Simulation summary

crystal	space group	method	remark	heat of formation [eV atom⁻¹]	observed
Li₆YLuAs₄	C2/m	r2SCAN	-	-1.14	-
Pb₂Zn₃Se₄Te	R3m	PBEsol	-	-0.44	-
Ca₂MgTe₃	P-3m1	vdW-DF3-opt2	-	-1.41	-
Fe3Al2Ge	P-3m1	WC	-	-0.32	-
tricalcium aluminate (Ca₃Al₂O₆)	I4/mmm	r2SCAN	-	-3.25	Ca3Al2O6 (Pa-3): formation enthalpy = -3559 kJ/mol (298 K)
Au4GaAl3	P4/mmm	AM05	doubtful: it includes the strain energy of another functional's geometry	-0.23	-
In2B2AsP3	Pm	LDA	-	0.03	-
AgY₂	P4/mmm	LDA	-	-0.23	-
Be₃CdZn₃Se₇	R3m	vdW-DF3-opt2	doubtful: it includes the strain energy of another functional's geometry	-0.66	-
RbLaF4	P4/mmm	AM05	-	-3.67	-
NaInH₄	Cmcm	PET-MAD-S 1.6+D3(BJ) (machine-learned potential)	-	0.01	-
CdSiF₆	R-3	PBEsol	-	-2.82	-